DFT results

crystal	symmetry	system	method	remark	result
GaPbBi2	Fm-3m	on the lattice of GaSnBi2	PBEsol	doubtful	near-Fermi-level density of states (DOS, window half-width ≈ 0.2 eV) 0.632 states/eV per atom; average electron speed at the Fermi level 9.568 10⁵ m/s
YPtAlGe	Cmcm	-3% (001) biaxial strain	PBEsol	-	near-Fermi-level density of states (DOS, window half-width ≈ 0.2 eV) 0.442 states/eV per atom; strain-induced change in total energy 19.43 meV per atom; average in-plane stress (tensile positive) -5.857 GPa
HfNb$_2$WC$_3$	R3m	external pressure of 3 GPa	r2SCAN	-	near-Fermi-level density of states (DOS, window half-width ≈ 0.2 eV) 0.349 states/eV per atom
CrSi	P21/c	-1% uniaxial strain along [100]	LDA	-	near-Fermi-level density of states (DOS, window half-width ≈ 0.2 eV) 0.669 states/eV per atom
HfWSe4	P2/m	-	TASK	-	near-Fermi-level density of states (DOS, window half-width ≈ 0.2 eV) 0.488 states/eV per atom
Y$_3$Zn$_2$Ga	P$\bar{3}$m1	-	rMS-RPBEl	-	near-Fermi-level density of states (DOS, window half-width ≈ 0.2 eV) 0.810 states/eV per atom
vanadium	Im$\bar{3}$m	-	r2SCAN	-	near-Fermi-level density of states (DOS, window half-width ≈ 0.2 eV) 1.695 states/eV per atom; average electron speed at the Fermi level 4.110 10⁵ m/s
Pb$_2$SnZnTe$_4$	P4/mmm	-	vdW-DF-C09	-	near-Fermi-level density of states (DOS, window half-width ≈ 0.2 eV) 0.199 states/eV per atom
Ca2Rh3Pt	R-3m	at 5 GPa	PBEsol+SOC	-	near-Fermi-level density of states (DOS, window half-width ≈ 0.2 eV) 0.801 states/eV per atom
AlB4Sb3As2	R3m	+2.25% uniaxial strain along [11-20], other dimensions held	r2SCAN	-	near-Fermi-level density of states (DOS, window half-width ≈ 0.2 eV) 0.249 states/eV per atom
IrCoCu2Al6	P3m1	under +2.25% shear between [0001] and [1-100]	PBEsol	-	near-Fermi-level density of states (DOS, window half-width ≈ 0.2 eV) 0.264 states/eV per atom; strain-induced change in total energy 1.945 meV per atom; shearing stress (τ) 1.871 GPa
ZrPd2Co	P4/mmm	-	PBEsol	-	near-Fermi-level density of states (DOS, window half-width ≈ 0.2 eV) 0.715 states/eV per atom; average electron speed at the Fermi level 2.490 10⁵ m/s; spin polarisation near the Fermi level -82.20 %; arithmetic mean of the Voigt and Reuss shear moduli 98.41 GPa; isotropic Young's modulus in the Voigt–Reuss–Hill (VRH) scheme 252.7 GPa; elastic stiffness coefficient c$_{11}$ 286.7 GPa
Ag$_7$Ge	Fm$\bar{3}$m	+0.5% (001) biaxial strain	SOGGA	-	near-Fermi-level density of states (DOS, window half-width ≈ 0.2 eV) 0.270 states/eV per atom; strain-induced change in total energy 0.158 meV per atom; average in-plane stress (tensile positive) 0.383 GPa
HfZn$_3$Ga$_3$	R$\bar{3}$m	-	PBEsol+SOC	-	near-Fermi-level density of states (DOS, window half-width ≈ 0.2 eV) 0.275 states/eV per atom
HfZr4N5	I4/mmm	+2.4% biaxial strain in the (001) plane, other dimensions held	LAK	-	near-Fermi-level density of states (DOS, window half-width ≈ 0.2 eV) 0.341 states/eV per atom
Ag$_6$CdGa	P4/mmm	-	vdW-DF3-opt2	-	near-Fermi-level density of states (DOS, window half-width ≈ 0.2 eV) 0.319 states/eV per atom
VTiTaGe$_3$	Imm2	-	MS2	-	near-Fermi-level density of states (DOS, window half-width ≈ 0.2 eV) 0.772 states/eV per atom
CsNbCl$_3$	P6$_3$/mmc	-	TASK	doubtful: the k-mesh, or the interpolation on it, may be too coarse	near-Fermi-level density of states (DOS, window half-width ≈ 0.2 eV) 0.055 states/eV per atom
Nb2AlC MAX phase	P63/mmc	-	PBEsol	-	near-Fermi-level density of states (DOS, window half-width ≈ 0.2 eV) 0.393 states/eV per atom
VAl$_4$	I4/m	-	HSE12s	-	near-Fermi-level density of states (DOS, window half-width ≈ 0.2 eV) 0.379 states/eV per atom
LuIrAl	P$\bar{6}$2m	-	N12	-	near-Fermi-level density of states (DOS, window half-width ≈ 0.2 eV) 0.600 states/eV per atom
PtNi$_2$In$_4$	R$\bar{3}$m	under uniaxial strain of +1.5% in the [0001] direction	PBEsol	-	near-Fermi-level density of states (DOS, window half-width ≈ 0.2 eV) 0.537 states/eV per atom; strain-induced change in total energy 0.496 meV per atom; axial stress under uniaxial loading (tensile positive) 0.616 GPa
NbWCu2Rh2	Imm2	-	WC	-	near-Fermi-level density of states (DOS, window half-width ≈ 0.2 eV) 1.022 states/eV per atom
Ba$_2$Cu$_2$BiSbF$_2$	P4mm	-	HSE06	-	near-Fermi-level density of states (DOS, window half-width ≈ 0.2 eV) 0.249 states/eV per atom